Computed values

ZrTi2Pd3Zn6 (Imm2) was studied in AM05 (remark: doubtful: it includes the strain energy of another functional's geometry), where its energy relative to the composition-weighted average of TiPdZn2 and ZrPdZn2 in their F-43m forms equals 2.230 meV/atom.